compound & space group & theory & result \\
\hline
BiAg$_4$Ba$_2$As$_3$ & P$\bar{4}$m2 & r2SCAN+rVV10 & volume 24.4 Å³/atom \\
YFe5Al7 & Imm2 & r2SCAN & electrons per atom (filled shells, Y 4d) 2.4; band centre from the Fermi level (filled shells, Y 4d) -2.44 eV; electrons per atom (filled shells, Fe 3d) 6.8; band centre from the Fermi level (filled shells, Fe 3d) -2.42 eV; electrons per atom (filled shells, Al 3p) 2.3; band centre from the Fermi level (filled shells, Al 3p) -3.63 eV \\
BiAuCa & R3m & r2SCAN+rVV10 & nearest neighbours (Au–Bi) 2.79 Å; nearest neighbours (Ca–Au) 2.97 Å \\
SrCsHF$_2$ & P4/mmm & HSE06 & calculated band gap 5.03 eV \\
Fe$_5$TaTi$_4$ & P4/mmm & r2SCAN & volume 13.1 Å³/atom \\
TlRbSe$_2$ & I4/mcm & r2SCAN+rVV10 & field gradient Vzz (Rb) 3.88 ×10²¹ V/m²; field gradient's asymmetry (Rb) 0.00; quadrupole coupling size (Rb) 12.5 MHz; highest NQR line (Rb) 6.26 MHz; field gradient Vzz (Tl) -9.52 ×10²¹ V/m²; field gradient's asymmetry (Tl) 0.00 \\
AlFe$_2$La$_2$ & Cmmm & r2SCAN & resistivity times mean free path along worst axis 55.5 ×10⁻¹⁶ Ω m² \\
Zr2Ni & C2/m & r2SCAN & interband ε2 (3 eV) 16; interband ε2 (5 eV) 8.7 \\
SrCs$_2$Br$_2$Cl$_2$ & I4/mmm & HSE06 & calculated least direct gap 5.78 eV; calculated band gap with spin-orbit coupling 5.62 eV; calculated least direct gap with spin-orbit coupling 5.62 eV \\
U$_3$Na$_4$S$_8$ & R$\bar{3}$m & r2SCAN+rVV10 & volume 26.2 Å³/atom \\
Zr2NiIr3Si4 & P-4m2 & r2SCAN & colour CIELAB (L*) 75; colour CIELAB (a*) 4; colour CIELAB (b*) -1; colour CIELAB (C*) 4 \\
InCu$_5$Ba & I$\bar{4}$m2 & r2SCAN & formation energy 0.04 eV/atom \\